Crystal & Space group & Case & Method & Remark & Result \\
\hline
bare W(110) slab & - & C atom (in CH3; bonded to 3 H, and to 3 W of the surface) of reacted Pt(MeCp)Me3 (split into C8H13Pt (on W) and CH3 (on W)), at a coverage of 0.88/nm² & RPBE ΔSCF on r²SCAN+rVV10 geometries & not checked against measurements; other products may be lower & core-level C 1s binding-energy shift (relative to C bonded to 3 H and Pt in gaseous Pt(MeCp)Me3, after adding the adsorbate-free surface's work function) -0.42 eV \\
orthorhombic IrIn2 & Fddd & crystal structure from r²SCAN, cell edges a, b, c in order of increasing length & PBEsol + Boltzmann transport with a constant mean free path & the same calculation in r2SCAN missed its lab check & ordinary weak-field Hall coefficient at 295 K (negative if electron-like) (field along a) -0.822 ×10⁻¹⁰ m³/C; ordinary weak-field Hall coefficient at 295 K (negative if electron-like) (field along b) 3.88 ×10⁻¹⁰ m³/C; ordinary weak-field Hall coefficient at 295 K (negative if electron-like) (field along c) 0.562 ×10⁻¹⁰ m³/C; ordinary weak-field Hall coefficient at 295 K (negative if electron-like) (averaged over directions) 1.21 ×10⁻¹⁰ m³/C \\
gaseous Zr(SH) & - & name: (sulfanyl)zirconium & binary-encounter-Bethe (BEB) theory on Hartree-Fock orbitals with an ωB97M-V threshold & not checked against measurements; Hartree-Fock's electronic state may differ from DFT's; a ground state's spin is unsure & peak total electron-impact ionization cross section 10.8 Å²; electron energy at the peak of the ionization cross section 52 eV \\
ideal flat Si-terminated PtSi(001) surface in the MnP-type phase, free of adsorbates & - & cut leaving the top layer 0.98 Å over a (Si) layer, smallest surface repeat unit & PBEsol + Boltzmann transport & the same calculation in r2SCAN missed its lab check on pure metals & diffuseness 1 - p of electron scattering (share of drift momentum lost, 0 if specular) 0.210; added resistivity times thickness per surface of a thick film (averaged over current directions) 5.33 μΩ cm nm; added resistivity times thickness per surface of a thick film (current along [010]) 8.47 μΩ cm nm; added resistivity times thickness per surface of a thick film (current along [100]) 2.24 μΩ cm nm; diffuseness 1 - p of electron scattering (share of drift momentum lost, 0 if specular) (before relaxation) 0.159; added resistivity times thickness per surface of a thick film (if it were fully diffuse) 25.35 μΩ cm nm \\